* In3Ga5Al2P6As4 (space group No. 5): PET-OMAD-S (machine-learned potential) K0 68 GPa
* Sb4STe5 (space group No. 8), ultrathin sheet, 2 ML: rVV10 (remark: doubtful: the gap is so narrow that the bands may be inverted) electron band mass 0.11 m0
* CdZn5SSe5 (space group No. 8), neutral Zn vacancy defect (site 4 of 5), 36-atom supercell, referenced to the pure elements: r²SCAN+D3(BJ)-ATM formation enthalpy 3.76 eV
* TaNbC2 (space group R-3m), N substituting for C (next to 6 Ta), 6.25% N: DFT (PBEsol) N(E) within ~0.4 eV of EF 0.330 states/eV per atom
* Au4In2SnSb (space group I4/mmm): DFT (r2SCAN) lattice parameter along the a axis 5.658 Å, cell length c 11.50 Å, volumetric mass density 11.35 g/cm^3, average nearest-neighbor distance ⟨dNN⟩ 2.829 Å, shortest nearest-neighbor distance 2.829 Å
* MnPt3O6 (space group Cmmm), neutral Pt vacancy (6-fold site), 30-atom cell, from the pure elements: DFT (PBEsol) (remark: not the ground state) formation enthalpy 0.88 eV
* AuSn3Sb2 (space group No. 139), In dopant on a Sn site (next to 4 Au and 2 Sb), substituted fraction x = 1/15: DFT (PBEsol) N(E) within ~0.4 eV of EF 0.469 states/eV per atom
* Zr2Cu2Zn (space group P4/mbm), Hg substituting for Zn, 1 in 6: r²SCAN+SOC (remark: doubtful: it includes the strain energy of another functional's geometry) substitution energy -0.35 eV
* ScMo2Al3In (space group No. 42): DFT (r2SCAN) N(E) within ~0.4 eV of EF 0.465 states/eV per atom, G_Hill 84.14 GPa, Hill-averaged Young's modulus 209.9 GPa, mixing energy relative to ScMo2Al4 and ScMo2In4 in the I4/mmm structure 20.19 meV/atom, Poisson's ratio (Hill) 0.247, isotropic aggregate VP 6.509 km s⁻¹
* SrPtAs (space group No. 187), (11-20)-oriented surface, 4.3 Å thick layer: DFT (r2SCAN) work function Φ 3.54 eV
* LaCr2Si2C (space group No. 123): PBEsol+DMFT largest lasting magnetic moment of any d shell in the paramagnetic regime 0.574 μB, maximum instantaneous local moment of a d shell 1.965 μB, quasiparticle mass renormalization 1.579
* Ag2GeTe3 (space group No. 8), neutral interstitial Ag, calculated in a cell of 30 atoms: DFT (PBEsol) maximum host-atom displacement Δr_max 1.960 Å